Calculated properties

At the r²SCAN level, the O vacancy paired with the O vacancy in cubic scandium oxide (Ia-3) (defect charge of 0) (remark: such values missed their lab check, which had only other elements) shows an initial-state shift in Sc 2p core-electron binding energy (ΔCEBE) from its perfect-crystal value, for a single atom 1.5 Å from the defect center of -0.29 eV, an initial-state ΔE_B(Sc 2p) w.r.t. perfect crystal (avg. of 2 atoms at r = 2.8 Å from defect center, lower-valued of 2 site types at this r) of -0.33 eV, a mean Sc 2p BE shift vs. defect-free bulk in the initial-state approximation (2 atoms 2.8 Å from the defect centre, higher-valued of 2 groups at this distance) of -0.15 eV and an average change in scandium 2p binding energy from its perfect-crystal value for 2 atoms 3.5 Å from the defect center (initial-state approximation) of -0.33 eV.